Simulation summary

Within PBEsol, the band of the bend of IrH bonded to 9 Ir (the lower in wavenumber of 2 such; one mode per cell) at the reacting site after the step Pt(MeCp)Me3 → C9H15Pt* + H* (Pt(MeCp)Me3 dissociates at a C-H bond of the ring's methyl) on Ir(111) + 1/4 ML O (fcc hollows, 2×2) (1.0 nm² surface cell) (remark: not checked against measurements; the product may have lower forms) is found to have an I$_{IR}$ per cell (E ⊥ surface) of 0.0 km/mol. B replacing Ge in triclinic Ge$_4$SeS$_3$ (space group P$\bar{1}$) (ordered alloy, Wyckoff position 2i with 2 S and 1 Se neighbors at an average distance of 2.47 Å) was studied in HSE06 (remark: a lower state may be missing; not checked against measurements), where its highest stable charge state equals 1 e and its lowest charge state that is stable equals -1 e. Ir replacing Al in α-alumina (space group R$\bar{3}$c) (charge +2, spin 1, about C1 symmetry, nucleus: O with 1 Ir at 1.87 Å and 3 Al at 1.92 to 2.12 Å, 1.87 Å from the atom with the most spin) was studied in HSE06, where its N$_p$↑ − N$_p$↓ in the atom's PAW sphere equals 0.200 electrons. The band of the O-C stretch of CH3 bonded to O (mixed with the Hf-O stretch of O bonded to C and Hf; the higher in wavenumber of 2 such; one mode per cell) at the reacting site after the step O-Hf(OMe)3* + H2O → O-Hf(OH)(OMe)2* + MeOH (earlier: Hf(OMe)4 monomer binds at O-H and loses OMe as MeOH) on (101)-oriented alpha-cristobalite SiO$_2$ with 4.9 Q3 Si-OH surface sites per nm² (1.6 nm² surface cell) was studied in r2SCAN+rVV10 (remark: such values missed their lab check in r2SCAN+rVV10; the product may have lower forms), where its vibrational frequency in the harmonic approximation equals 1209 cm⁻¹ and its harmonic frequency with H replaced by D equals 1205 cm⁻¹. A Ta interstitial defect in monoclinic Al$_7$BN$_8$ (space group Cm) (ordered alloy, chemical potentials referenced to the elemental phases) was studied in HSE06 (remark: a lower state may be missing; an unsure finite-size correction; a hybrid suits this metal reservoir poorly; not checked against measurements), where its formation energy at the VBM for charge state +5 equals -5.40 eV. Within RPBE//rev-vdW-DF2, the reaction Ru(cymene)(chd)* → Ru(cyclo[CH2CHCHCHCHCH])(cymene)* + H* on Ru(10-15) precovered with 5.9 NH per nm² (1.69 nm² cell, chd: 1,3-cyclohexadiene, cymene: p-cymene) (remark: the layer rearranges into a higher form than its reference, and a lower one may exist; an adsorbate's ring lies on the surface, and has nearly left its metal; an adsorbed state may be short-lived; the search may have missed a lower arrangement of the layer; the reactant is unbound in this method, so this means little) is found to have an energy barrier for the surface reaction from the adsorbed initial state of 0.34 eV. A defect pair of N replacing O and Ta replacing Hf in ferroelectric orthorhombic hafnium oxide (charge +1, spin 1/2, on the O site with 3 Hf at a mean 2.10 Å, about C1 symmetry, nucleus: O with 3 Hf at 2.03 to 2.16 Å, 2.68 Å from the atom with the most spin) was studied in HSE06 (remark: the electron may be partly the host's own), where its ¹⁷O A-tensor eigenvalue of smallest magnitude equals -5.49 MHz, its ¹⁷O A-tensor eigenvalue of intermediate magnitude equals -5.54 MHz, its ¹⁷O principal hyperfine coupling constant (largest in magnitude) equals -24.7 MHz and its core contribution to the ¹⁷O Fermi contact term equals 5.09 MHz. An O atom (bonded to 3 In and 1 Zn; 3.78 Å from the defect) at interstitial H (charge +1; as a hydroxyl; nearest metals Zn at 2.4 Å, Zn at 2.5 Å, Zn at 2.5 Å, Zn at 2.6 Å and Zn at 2.6 Å) in amorphous indium-zinc oxide (1:5 In:Zn) was studied in r2SCAN (remark: such values missed their lab check; a learned potential made the glass; includes a lasting rearrangement of the glass; the sign means little, as η is near 1), where its ¹⁷O C_Q equals -2.55 MHz and its quadrupole asymmetry parameter η equals 0.97.